DFT results

Formula	Method	Remark	Result
gas-phase reaction WF5Cl → WF4Cl + F	ωB97M(2)//PBE0-D3(BJ)	-	bond-breaking enthalpy at 298 K 450.4 kJ/mol
gas-phase reaction WF5(OtBu) → WF5 + OtBu	PBE0-D3(BJ)	not checked against measurements	bond-breaking enthalpy at 298 K 385.4 kJ/mol; ΔrS(298 K, 1 bar) 195 J/(mol K)
the gas-phase reaction GaBr3(PMe3) → GaBr3 + PMe3	CCSD(T)//PBE0-D3(BJ)	-	bond-breaking enthalpy at 298 K 144.5 kJ/mol
gas-phase reaction Ga(SiH3)Cl2 → Ga(SiH3)Cl + Cl	CCSD(T)//PBE0-D3(BJ)	not checked against measurements	bond-breaking enthalpy at 298 K 416.4 kJ/mol